Calculated properties

crystal & system & functional & remark & Cu 2p3/2 binding energy (referenced to the Fermi level, calibrated to one measured line) [eV] & Cu 2p3/2 binding energy shift relative to the substrate peak [eV] \\
\hline
adsorbate-free Cu (111) facet & surface Cu atom (bonded to 9 Cu, and to Si of the adsorbate; 0.1 Å above the adsorbate-free surface's top heavy atom; one of 2 alike) beside the adsorbed product of the step SiMe3(NMe2) → SiMe3* + NMe2*, surface coverage 1.14 nm⁻² & RPBE ΔSCF on r2SCAN+rVV10 geometries & its lab check passed, but had no case like this; the product may have lower forms & 932.70 & -0.11 \\